Calculated properties

trigonal Sb4As2Te3 [P-3m1, #164] by r2SCAN+D4 => bulk modulus B_0 35 GPa
triclinic MgNb6O16 [P-1, #2] by DFT-PBEsol => bulk modulus B_0 147 GPa
NaCuO2 [Pmmn] by r2SCAN+U => bulk modulus B_0 80 GPa
orthorhombic Zn2In2RhVO9 [Cmcm, #63] by DFT-r2SCAN => bulk modulus B_0 183 GPa
orthorhombic Cr4C3N [Fmm2, #42] by DFT-r2SCAN => bulk modulus B_0 370 GPa
Sc2Zr8Ir9AuSb10 [Cm] by r2SCAN+rVV10 => bulk modulus B_0 156 GPa
orthorhombic AlV3O6F2 [Pmma, #51] by r2SCAN+U => bulk modulus B_0 157 GPa